Simulation summary

formula & symmetry & case & method & result \\
\hline
Cu3GeSe4 & I-42m & (111) surface & r2SCAN & surface energy 0.5 J/m² \\
rhombohedral GaGe$_2$SbTe$_6$ & No. 146 & temperature: 600, bands: hse06, carriers: electrons, doping: 19 & r2SCAN's bands fitted to HSE06's (with spin-orbit coupling) & HSE06+SOC band gap of the bands used 0.67 eV \\